- BaSi4O9 (C2), on the lattice of PbSi4O9: PBEsol softest optical mode frequency at q = 0 (negative if unstable) 39.15 1/cm, direction-averaged optical dielectric constant 3.163, static refractive index n(0) averaged over directions 1.778
- Al2 Cu2 S2 Se1 Te1 (#1): r2SCAN hole eff. mass (directional harmonic avg.) 0.490 m_0, largest normal-mode wavenumber at the simulation cell's Brillouin-zone center 419.8 1/cm, enthalpy of mixing ΔH_mix from the Cc end members CuAlSTe and CuAlSSe 9.143 meV/atom
- Hf1 K2 Li2 Se4 (#12): PBEsol (remark: without LO-TO splitting) highest optical phonon frequency at Γ 427 1/cm
- Mg5 Ni1 O6 (#12): AK13 (remark: doubtful) CBM effective mass 5.13 m_0
- In5 Zn1 (#12): HSE06 (remark: doubtful: it relaxed to a cell whose proportions differ from the given one's by over 8%) mean atomic volume 25 Å^3/atom
- Al1 Ga3 N2 P2 (#38): WC mean atomic volume 16 Å^3/atom
- Cu4 Pd1 Zr1 (#216): PBEsol bulk elastic modulus 174 GPa
- Cs1 Ir1 S2 (#160): PBEsol total (electronic + ionic) dielectric constant 12
- As1 O4 P1 (#63): DD-RSH-CAM computed VBM–CBM gap 6.9 eV
- Al1 Ga2 In2 P5 (#119): r2SCAN CBM effective mass 0.21 m_0
- Au5 In1 (#189): AM05 D(E) averaged from about 0.2 eV below to about 0.2 eV above E_F 0.290 states/eV per atom
- ZrTa2Rh9 (P-3m1): r2SCAN (remark: without LO-TO splitting) highest optical phonon frequency at Γ 253 1/cm
- Cu2ZnSnS4 (I-4): HSE12s softest optical mode frequency at q = 0 (negative if unstable) 75.32 1/cm
- ZnZr2Ti (P4/mmm): OFR2 formation energy -0.1 eV/atom
- Ag1 Bi1 O2 (#11): r2SCAN formation energy -0.9 eV/atom
- O6 P2 Sr1 (#162): DSH computed VBM–CBM gap 9.6 eV; vs experiment: O6 P2 Sr1 (amorphous): optical gap 6.8 eV (metaphosphate glass, thin sample, edge at 180 nm, VUV transmission edge)
- V2CGa (P63/mmc): PBEsol formation energy -0.6 eV/atom
- Mo1 Nb1 Rh1 Ta1 (#216): r2SCAN formation energy -0.3 eV/atom
- B2 Nb4 S1 Sn1 (#187): PBEsol mean atomic volume 15 Å^3/atom
- Al1 N1 Y3 (#221), under biaxial strain of -1.6% in the (111) plane: r2SCAN cell length a 4.732 Å, volumetric mass density 4.826 g/cm3, average nearest-neighbor distance 2.556 Å, minimum first-shell distance around N 2.366 Å, maximum first-shell N–neighbour separation r_max 2.366 Å, ε_⊥ (normal to the (111) plane) 0.825 %
- Ag1 Ga1 Zr2 (#123): r2SCAN+rVV10 formation energy -0.3 eV/atom
- delafossite PdCoO2 (R-3m), +1.5% uniaxial strain along [0001]: LDA (VWN) D(E) averaged from about 0.2 eV below to about 0.2 eV above E_F 0.214 states/eV per atom, avg. Fermi velocity v_F 4.148 10⁵ m/s
- Co3 Se4 V1 (#215): PET-OMat-S (machine-learned potential) bulk elastic modulus 33 GPa
- Ca4 Cd1 Se6 Sr1 (#12), under biaxial strain of -3.6% in the (010) plane, other dimensions fixed: PBEsol strain energy 28.71 meV/atom, direction-averaged in-plane stress σ_ip (positive for tension) -5.440 GPa
- Cs1 Sc1 Te2 (#194): r2SCAN+D3(BJ) formation energy -1.5 eV/atom
- In1 Zn2 Zr1 (#119): SCAN D(E) averaged from about 0.2 eV below to about 0.2 eV above E_F 0.718 states/eV per atom, avg. Fermi velocity v_F 4.722 10⁵ m/s
- S5 Se3 Sn3 Zr1 (#160): MACE-MPA-0 (machine-learned potential) G_H 19.95 GPa, E_VRH 49.45 GPa, elastic stiffness coefficient c11 63.23 GPa, elastic stiffness coefficient c12 19.84 GPa, elastic stiffness coefficient c13 13.32 GPa, elastic stiffness coefficient c33 65.27 GPa
- Ge1 Mg1 N2 (#160), -0.5% uniaxial strain parallel to [0001]: PET-MAD-S 1.6 (machine-learned potential) (remark: without LO-TO splitting) highest optical phonon frequency at Γ 859 1/cm
- Cu1 In1 Ni2 (#123), cell parameters taken from Pd2CuIn: r2SCAN+rVV10 D(E) averaged from about 0.2 eV below to about 0.2 eV above E_F 0.423 states/eV per atom, avg. Fermi velocity v_F 3.727 10⁵ m/s, maximum local spin moment 0.000 μ_B
- Cr1 Sb8 W3 (#89): SCAN (remark: not the ground state) D(E) averaged from about 0.4 eV below to about 0.4 eV above E_F 0.616 states/eV per atom, degree of spin polarisation around E_F -4.75 %, maximum local spin moment 3.461 μ_B
- Ag1 Cl3 Zn1 (#162): HSE06 computed VBM–CBM gap 4.0 eV
- Al4 P3 Sb1 (#160), -1.2% uniaxial strain parallel to [0001]: PET-MAD-S 1.6 (machine-learned potential) strain energy 1.426 meV/atom, stress along the uniaxial loading direction (positive for tension) -1.631 GPa